AM05 predicts that TaZn7 (Fm-3m) has a density of states within about 0.2 eV of the Fermi level of 0.257 states/eV per atom. DFT-PBEsol gives Cu2SiS4 (No. 121) (cell parameters taken from Cu2SiSe4) a density of states within about 0.2 eV of the Fermi level of 1.012 states/eV per atom. DFT (LDA) predicts that CaAu4P2 (No. 65) has a density of states within about 0.2 eV of the Fermi level of 0.223 states/eV per atom. r²SCAN-L gives Ag5Zn2 (P-1) a density of states within about 0.2 eV of the Fermi level of 0.269 states/eV per atom. DFT-PBEsol predicts that V6WFe (No. 38) (-0.5% (001) biaxial strain) has a density of states within about 0.2 eV of the Fermi level of 1.073 states/eV per atom, an energy relative to the unstrained cell of 0.537 meV/atom and a mean in-plane stress, positive in tension of -1.306 GPa. MVS gives Au2InSb2 (P63/mmc) (remark: doubtful) a density of states within about 0.2 eV of the Fermi level of 0.356 states/eV per atom. DFT (LDA) gives NiZn2Al (P63/mmc) a density of states within about 0.2 eV of the Fermi level of 0.253 states/eV per atom. LAK predicts that SrAuCdGe2 (No. 119) has a density of states within about 0.2 eV of the Fermi level of 0.216 states/eV per atom. rSCAN gives Zr2GeP3 (No. 115) a density of states within about 0.2 eV of the Fermi level of 0.299 states/eV per atom. DFT-PBEsol predicts that Ti2CrRh (No. 123) has a density of states within about 0.2 eV of the Fermi level of 0.777 states/eV per atom and a mean Fermi velocity of 3.118 10⁵ m/s. MS2 gives Fe6AlSi (No. 187) a density of states within about 0.2 eV of the Fermi level of 0.528 states/eV per atom, a spin polarisation near the Fermi level of -11.33 % and a largest spin moment on one atom of 2.182 μB. rev-vdW-DF2 predicts that Hf2TiSe3Te3 (No. 8) has a density of states within about 0.2 eV of the Fermi level of 0.266 states/eV per atom. DFT-PBEsol predicts that Pd5Al3 (No. 65) has a density of states within about 0.2 eV of the Fermi level of 0.344 states/eV per atom. DFT (LDA) gives Ru4NiSi5 (No. 12) a density of states within about 0.2 eV of the Fermi level of 0.532 states/eV per atom. HSE06+D3(BJ) predicts that ZrTaSnS6 (Cm) (-1% biaxial strain in the (001) plane) has a density of states within about 0.2 eV of the Fermi level of 0.152 states/eV per atom. vdW-DF-cx gives Sr2FeTaO6 (No. 123) (+3% biaxial strain in (001), no Poisson relaxation) a density of states within about 0.2 eV of the Fermi level of 0.284 states/eV per atom, a spin polarisation near the Fermi level of -43.28 %, a largest spin moment on one atom of 3.413 μB, an energy relative to the unstrained cell of 28.10 meV/atom and a mean in-plane stress, positive in tension of 11.00 GPa.